DFT results

rev-vdW-DF2 run on CH2N adsorbed on Cu(111) finished: net Bader charge of the adsorbate = -0.50 e, adsorption-induced work function shift Δφ for a surface area of 0.9 nm² per adsorbate = -0.58 eV, maximum harmonic vibrational wavenumber of the adsorbate = 3002 cm^-1
DD-PBE0 run on interstitial H in amorphous In-Ga-Zn oxide (In:Ga:Zn = 10:1:1), 177-atom sample no. 2 (remark: a learned potential made the glass; not checked against measurements) finished: conduction band minimum minus the (+1/-1) transition level from the lowest formation energy over sites in each charge state (only the hydride included for -1) = -0.97 eV, thermodynamic (+1/-1) level measured downwards from the conduction band minimum, with the site optimized separately for each charge state = -0.97 eV
HSE06 (partly with r²SCAN force constants) + T-matrix and Boltzmann transport run on diamond (carbon), gold on a lattice site (AuC), 1×10^20 uncharged defects per cm³, each with 3 unpaired electrons (remark: the same calculation in r2SCAN missed its lab check; leaves out scattering by the defect's spin or reorientation; from a small supercell, whose images affect the defect strongly) finished: avg. phonon-defect relaxation rate 1/τ_def (f = 4 THz) = 250 ns⁻¹, avg. phonon-defect relaxation rate 1/τ_def (f = 6 THz) = 100 ns⁻¹, avg. phonon-defect relaxation rate 1/τ_def (f = 8 THz) = 42 ns⁻¹, avg. phonon-defect relaxation rate 1/τ_def (f = 12 THz) = 44 ns⁻¹, avg. phonon-defect relaxation rate 1/τ_def (f = 16 THz) = 93 ns⁻¹, avg. phonon-defect relaxation rate 1/τ_def (f = 24 THz) = 110 ns⁻¹
rev-vdW-DF2 run on *SiClF → *SiCl + *F on the Co/Si-terminated CoSi(100) facet (remark: this method missed its lab check) finished: barrier height from the adsorbed reactant to the transition state = 0.66 eV
r2SCAN run on cubic tungsten (W) [Im-3m, no. 229], stretched along [111], otherwise unconstrained finished: elastic strain energy per atom under a tensile strain of 15% = 281.7 meV/atom, elastic strain energy per atom under a tensile strain of 17.5% = 362.1 meV/atom, elastic strain energy per atom under a tensile strain of 20% = 448.4 meV/atom, elastic strain energy per atom under a tensile strain of 22.5% = 539.4 meV/atom, elastic strain energy per atom under a tensile strain of 25% = 633.0 meV/atom, elastic strain energy per atom under a tensile strain of 27.5% = 726.3 meV/atom
LAK on r²SCAN geometries run on amorphous mixed oxide of indium, gallium and zinc in the atomic proportions 1:3:2, O atom (bonded to 1 In, 1 Ga and 1 Zn; 2.98 Å from the defect) at an O vacancy holding one H (charge +1; as H on metal; the missing O was bonded to 3 Ga; nearest metals Ga at 1.7 Å, Ga at 1.9 Å, Ga at 2.0 Å, Zn at 3.5 Å and Zn at 3.5 Å) (remark: such values missed their lab check; a learned potential made the glass) finished: electric quadrupole coupling constant C_Q of the O-17 nucleus = 4.53 MHz
r2SCAN run on fluorine-on-oxygen substitutional defect in InGaZnO₄ (amorphous), at an O site originally bonded to Ga at 1.93 Å, Zn at 1.95 Å, Ga at 1.97 Å (remark: a learned potential made the glass; not checked against measurements; one site in one model) finished: incorporation energy of ½F₂ into the O vacancy (initial charge 0, final charge +1, Fermi energy at the CBM, negative if exothermic) = -5.44 eV, incorporation energy of ½F₂ into the O vacancy (initial charge +2, final charge +1, Fermi energy at the CBM, negative if exothermic) = -3.97 eV
HSE06 on r²SCAN+rVV10 geometries run on orthorhombic Pbca (antipolar) ZrO₂ doped with Al at a 6.25% cation-site fraction and O-deficient through 1.56% compensating and 1.56% uncompensated O-site vacancies, σ = 0, single SQS configuration, Zr₃₀Al₂O₆₂ (remark: not checked against measurements) finished: energy difference from the polar Pca2_1 phase, E − E(Pca2_1) = 23.2 meV per formula unit
LC-ωPBE-D3(BJ)/SMD//B3LYP-D4 run on aqueous cleavage of the Si-F bond of Si(SiH3)3-F (a cluster model of silicon after a halogen's etch) by HO2⁻ (keeping its O-O bond), extra explicit waters: 3, etchant: 1 M, mechanism: associative, path: alternative to the lowest found (remark: this method missed its lab check; rough, as a constrained structure stands in for a saddle) finished: maximum Gibbs energy rise from the reactants or any minimum to a later transition state at 25 °C = 45.5 kJ/mol
PBEsol on r²SCAN geometries run on additional copper atom in the amorphous Ta₃N₅ matrix, q = +1, mean over supercells (remark: not checked against measurements; a learned potential made the glass; a lower path may be missing) finished: diffusion barrier for 10 Å of travel starting at the global-minimum site = 1.53 eV
r²SCAN on HSE06 geometries run on alpha-quartz silica, magnesium–nitrogen defect pair (MgSi–NO), charge 0, spin 1/2, about C1 symmetry, nucleus: O with 1 N at 1.34 Å and 1 Si at 1.71 Å, 1.34 Å from the atom with the most spin (remark: in a test radical the isotropic part was over 25% off the all-electron value) finished: a_iso(¹⁷O) = -41.8 MHz, electron–nuclear dipolar coupling constant T for ¹⁷O (A∥ = A_iso + 2T) = -37.6 MHz
r²SCAN+rVV10 run on polar orthorhombic (Pca21) ZrO2 with La on 12.5% of the cation sites and compensating vacancies on 3.12% of the O sites, with the dopants filling adjacent cation planes in turn, normal to the polar phase's a axis, stress-free, Zr28La4O62 cell (remark: not checked against measurements; a more distorted form of the stress-free polar phase is lower) finished: bulk modulus K (VRH) = 175 GPa, isotropic aggregate shear modulus, (G_V + G_R)/2 = 75 GPa
r²SCAN+rVV10//rev-vdW-DF2 run on reaction Mo(s) + H2O2(g) → MoO2(s) + H2(g) (remark: not checked against measurements) finished: E_elec(products) − E_elec(reactants) = -5.14 eV, reaction Gibbs energy at 200 °C with all gaseous species at partial pressures of 1 bar = -4.99 eV, reaction Gibbs energy at 300 °C with all gaseous species at partial pressures of 1 bar = -4.92 eV, reaction Gibbs energy at 400 °C with all gaseous species at partial pressures of 1 bar = -4.85 eV
ωB97M-V/SMD//B3LYP-D4 run on Si-H bond oxidation by H₂O₂ in aqueous solution (Si cluster model SiH(SiH₃)₂-H), 3 extra explicit H2O, [etchant] = 1 M, multistep oxidation pathway (remark: this method missed its lab check) finished: reactant complex (RC) electronic energy relative to infinitely separated reactants = -18.4 kJ/mol, electronic energy of the first transition state (Si–O bond formation with 2 hydrogen transfers) with respect to the isolated reactants = 63.7 kJ/mol, electronic energy change on forming the intermediate adduct from the isolated reactants = 63.2 kJ/mol, electronic energy of the second transition state relative to the separated reactants (H-O forms, Si-H breaks and O-O breaks) = 102.1 kJ/mol, electronic energy ΔE of the product complex referenced to the free reactants = -441.7 kJ/mol
PBEsol ΔSCF on r²SCAN+rVV10 geometries run on hydroxylated wurtzite ZnO(0001) (5.6 bridging OH/nm²), C atom (in C2H6Al; bonded to 3 H and Al; C-Al 2.00 Å) of reacted AlMe2Cl (split into C2H6Al (on O) and Cl (on Zn)), θ = 0.92 nm⁻² (remark: not checked against measurements; the slab has an unscreened polarization field; other products may be lower) finished: C 1s XPS chemical shift vs. gas-phase Al(CH3)2Cl (its C bonded to 3 H and Al) = -3.33 eV
ωB97M-V/C-PCM//B3LYP-D4 run on aqueous cleavage of the Ge-H bond of GeH(GeH3)2-H (a cluster model of germanium) by F⁻ with NH4⁺, 3 additional explicit water molecules, 1 M preassociated etchant, direct pathway without adduct formation (remark: this method missed its lab check; the change with temperature is unreliable; ωB97M-V's barriers for Ge and SiGe are far above those from measured etch rates) finished: log10 k (Eyring, per bond, k in s⁻¹, 80 °C, 1 M preassociated etchant) = -12.6
PBEsol run on TiO₂ in the anatase structure with Ti-site substitution of 1 Zr per 8 f.u., (001) film at +2% biaxial strain, space group P2, the ideal anatase cell's axes a ≤ b (remark: not checked against measurements) finished: cell length a = 3.872 Å, b = 3.872 Å, unit-cell dimension c = 9.459 Å, volume per f.u. = 35.45 Å3, maximum deviation from 90° of the angles between lattice vectors = 0.2 deg
scalar-relativistic r²SCAN run on an isolated pair of neutral Kr and I atoms, lowest electronic state found, relative to the separate atoms (remark: not checked against measurements) finished: interatomic potential energy U(r) at r = 0.3 Å = 11135.7 eV, interatomic potential energy U(r) at r = 0.35 Å = 7618.1 eV, interatomic potential energy U(r) at r = 0.4 Å = 5279.1 eV, interatomic potential energy U(r) at r = 0.45 Å = 3743.2 eV, interatomic potential energy U(r) at r = 0.5 Å = 2749.5 eV, interatomic potential energy U(r) at r = 0.6 Å = 1596.3 eV
rev-vdW-DF2 run on Cr_Mo defect in a free-standing 2H-MoSe₂ monolayer (remark: its spin or shape changed in this method; such values missed their lab check) finished: ε(0/-) − E_v = 1.54 eV, E_c − ε(0/-) = -0.05 eV, vacuum-referenced (0/-1) charge transition level = -3.99 eV, ε(-/2-) − E_v = 2.38 eV, E_c − ε(-/2-) = -0.89 eV, vacuum-referenced (-1/-2) charge transition level = -3.15 eV
HISS run on interstitial O in non-crystalline In-Ga oxide of metal ratio In:Ga = 1:1, site with a peroxide configuration at q = 0, O–Ga = 1.90 Å and O–In = 2.18, 2.53 Å on one O, O–In = 2.13, 2.43 Å on the other (remark: a learned potential made the glass; not checked against measurements, and a related check on crystals missed; a single hole may be bound too weakly; one site in one model) finished: effective electron correlation energy (U) = -0.44 eV
rev-vdW-DF2//r²SCAN+rVV10 run on amorphous Si₃N₄, surface groups: 4.3 NH₂/nm² + 4.3 NH/nm², reaction [C4H10N]H* + HfCp(NMe2)3 → [C4H10N]Hf(C5H5)(NMe2)2* + HNMe2 (HfCp(NMe2)3 = (cyclopentadienyl)tris(dimethylamido)hafnium) at a full inhibitor layer of butylamine (bound by BuNH2 → C4H11N*; 1.7 per nm²), slab cell with a surface area of 1.16 nm² (remark: not checked against measurements; a product has no bond to the surface, and might desorb; its edge-sharing tetrahedra may be unusually reactive; one patch of a glass that a learned potential made; other bonds change too; the slab has a lower form) finished: ΔE_rxn (separated reactants → adsorbed products) = -0.51 eV, reaction energy including product desorption, relative to the separated reactants = -0.19 eV
rev-vdW-DF2 run on the reaction Al(N(CH3)2)(CH3)* → Al(CH3)* + N(CH3)2* on Al-terminated γ-TiAl(110) (remark: this method puts whole depositions too far uphill) finished: reaction energy relative to isolated adsorbed species, without coadsorbate interactions = 0.19 eV
RPBE//rev-vdW-DF2 run on TaF* dissociation to Ta* and F* on the Si-terminated TaSi₂(10-12) surface (remark: the top lies below the separated reactants or products) finished: barrier height from the adsorbed reactant to the transition state = 1.32 eV
r2SCAN run on cubic iridium (Ir) [Fm-3m, no. 225], off-center B_Ir finished: defect relaxation volume (216-site supercell) = 0.3 Å3, nearest defect atom–Ir distance = 2.05 Å, displacement of the B defect atom from its site center = 1.37 Å, QTAIM charge of the B defect atom = 0.48 e
r²SCAN+rVV10 run on P42/nmc tetragonal Hf₀.₅Zr₀.₅O₂, Sb on 18.8% of cation sites, compensating O vacancies on 4.69% of O sites, σ = 0, single SQS configuration, Hf₁₃Zr₁₃Sb₆O₆₁ (remark: the tetragonal cell is distorted, and is tetragonal only on average; the cell is held, and may deform if free) finished: effective frequency of the polar phonons = 216 cm^-1
ωB97X-D3(BJ) run on pre-reactive complex for the protonolysis reaction TaI₅ + HCOOH → Ta(HCOO)I₄ + HI in the gas phase, multiplicity: singlet finished: r(Ta–I) of the scissile bond = 2.75 Å, Mayer bond order (MBO) of the Ta–I bond cleaved during the reaction = 0.95, r(H–O) of the scissile bond = 0.99 Å, Mayer bond order (MBO) of the H–O bond cleaved during the reaction = 0.86, Ta-O bond distance (bond that forms during the reaction) = 2.24 Å, Mayer bond order for the tantalum–oxygen bond established in the course of the reaction = 0.36
r²SCAN on r²SCAN+rVV10 geometries run on MgSiO₃ with an amorphous structure, one H2 molecule, lowest-energy interstitial site of one cell, centre 2.13 Å from the nearest pristine host atom, shortest contact with the host H···Mg 2.09 Å (remark: not checked against measurements; a learned potential made the glass) finished: ΔE_sol (free gas → dissolved state, negative if exothermic) = 0.02 eV
PBEsol + transition-state theory with r²SCAN vibrations run on Nb adatom on NbSi₂(10-10) (C40 structure, Si-terminated), lowest-energy surface reconstruction found within the (1×1) cell (remark: the same calculation in r2SCAN missed its lab check on pure metals' adatoms; its lowest form is Nb on Si's site plus Si adatom; a lower path may exist; may not be converged with the cell's size) finished: log10 of the [010]-direction defect diffusion coefficient in cm²/s at 300 °C = -17.9, log10 surface mass diffusivity δD [cm³/s], stoichiometric crystal, [010] direction, 100 °C = -52.7, log10 surface mass diffusivity δD [cm³/s], stoichiometric crystal, [010] direction, 300 °C = -37.5, log10 surface mass diffusivity δD [cm³/s], stoichiometric crystal, [010] direction, 400 °C = -33.2
optB88-vdW//rev-vdW-DF2 run on elementary step CH₃C(O)CHCHCHCHCH* + O* → CH₂C(O)CHCHCHCHCH* + OH* on Mo(110) (remark: not checked against measurements) finished: reaction energy relative to isolated adsorbed species, without coadsorbate interactions = 0.53 eV
DLPNO-CCSD(T)/CBS//B3LYP-D4 plus ωB97M-V/SMD solvation run on the aqueous oxidation of the Ga-P bond of Ga(OH)2(H2O)-PH2 (a cluster model of GaP) by H2O2, 3 further explicit waters, etchant at 1 mol/L, an alternative to the lowest path found, multistep oxidation (remark: this method missed its lab check; the metal has fewer neighbors than in many solids, so may react far more easily than its film; the metal may hold too few waters; ωB97M-V's barriers on metals are below measured ones) finished: maximum Gibbs energy rise from the reactants or any minimum to a later transition state at 25 °C = 98.3 kJ/mol
harmonic transition-state theory on optB88-vdW//rev-vdW-DF2 run on Ti(C₆H₆)₂* dissociation to Ti(C₆H₆)* + C₆H₆* on Al₃Ti(110)-Al (remark: the same calculation in rev-vdW-DF2 missed its lab check on barriers; DFT didn't follow the whole path) finished: base-10 logarithm of the forward reaction rate constant in s⁻¹ at 200 °C = 4.2, base-10 logarithm of the forward reaction rate constant in s⁻¹ at 300 °C = 5.8, base-10 logarithm of the forward reaction rate constant in s⁻¹ at 400 °C = 6.9, log10(k_rev/s⁻¹) at 300 °C, per site at unit coverages = -5.4, log10 of the reactive sticking coefficient at 300 °C = -3.9
RPBE on r²SCAN geometries run on CoSi2 [Fm-3m], Cu migration by the vacancy mechanism, on Co's site, paired with a vacancy of Co (remark: not checked against measurements) finished: impurity–vacancy binding energy (positive if attractive) = -0.02 eV